First-principles data

Crystal	Symmetry	Case	Method	Remark	Result
a-InGaZnO4 (cooling rate 270 K/ps)	-	O atom (bonded to 1 In and 3 Zn; to 4 Zn without the defect; 2.80 Å from the defect) at interstitial H (charge -1; as a hydroxyl; nearest metals Ga at 2.5 Å, Zn at 2.6 Å, Zn at 2.7 Å, In at 2.7 Å and Zn at 2.8 Å)	r²SCAN	not checked against measurements; a learned potential made the glass; it may ionize in a larger cell; metals trap two of the electrons, and in HSE06 such forms are almost never as stable as charge +1; includes a lasting rearrangement of the glass; without the cell's charged background, about 0.2 eV higher per unit of positive charge; with the core hole its sign may differ	initial-state O 1s core-level binding energy shift relative to the O average in the defect-free film -0.39 eV; initial-state chemical shift of the O 1s XPS binding energy from the same atom's defect-free value -0.84 eV
NO/Si(100)-(2×1)-F (one F bonded to each dimer atom)	-	coverage 0.85 per nm², reacted: its N on 2 Si, its O on 1 Si, inserted into a surface bond, and in the surface 2 Si-Si bonds opened	HSE06-D3//r2SCAN+rVV10	not checked against measurements; other products may be lower	E_ads for reactive adsorption from the gas phase (negative if exothermic) -1.76 eV
decomposition of the SiO adsorbate to O and Si adatoms on molybdenum (111)	-	-	RPBE//rev-vdW-DF2	not checked against measurements	reaction energy at infinite separation of the adsorbed species -0.20 eV
B-Ta2O5	-	Zn on the Ta site (Zn_Ta)	HSE	-	nearest-neighbour Zn–O distance, charge state +3 1.81 angstrom; off-center distance of the Zn dopant, charge state +3 1.58 angstrom; nearest-neighbour Zn–O distance, charge state +2 1.82 angstrom; off-center distance of the Zn dopant, charge state +2 1.47 angstrom; nearest-neighbour Zn–O distance, charge state +1 1.83 angstrom; off-center distance of the Zn dopant, charge state +1 1.22 angstrom
amorphous Al2O3 with 7.2 OH per nm²	-	bis(cyclopentadienyl)dihydridomolybdenum adsorbed on a full inhibitor layer of (dimethylamino)trimethylsilane (bound by SiMe3(NMe2) + H* → SiC3H9* + C2H7N; 2.7 per nm²), 1.11 nm² cell, gas at 10 Pa	transition-state theory on HSE06-D3(BJ)//r2SCAN+rVV10	not checked against measurements; one patch of a glass that a learned potential made; the slab has a lower form; with estimated vibrations	log10 of the equilibrium fractional coverage by the intact molecule at 250 °C, ignoring reactions -6.8
amorphous In-Ga-Zn oxide (In:Ga:Zn = 10:1:1)	-	Ga atom (bonded to 4 O at 1.82 to 1.84 Å), defect-free, quenched sample 1	LAK on r2SCAN geometries	such values missed their lab check; a learned potential made the glass	quadrupole interaction constant C_Q of the ⁷¹Ga nucleus -11.7 MHz
the gas-phase reaction Zr(NHtBu)(OMe)3 → Zr(OMe)3 + NHtBu	-	-	a collision-limit estimate on r2SCAN-D4//PBE0-D3(BJ)	not checked against measurements	upper limit of log10 k∞ (k∞ in s⁻¹) at 200 °C -19.7; upper limit of log10 k∞ (k∞ in s⁻¹) at 300 °C -12.6; upper limit of log10 k∞ (k∞ in s⁻¹) at 400 °C -7.7
Ni2Al3	P-3m1	randomly distributed O interstitials, defect-to-lattice-site ratio 6.0:100, initial position set by a DFT site search, no thermal displacements, directional average	LDA + Kubo-Greenwood on PBEsol geometries	not checked against measurements; the interstitials may not be on their most stable site; another site could change it twofold or more; many interstitials left their starting site; not fully relaxed	residual electrical resistivity 89.6 μΩ cm; ratio of residual resistivity ρ_0 to defect content 15 μΩ cm per % of sites